Computed values

r²SCAN gives K3BaH5 (P-3m1, No. 164) a V/N of 21.9 Å3/atom.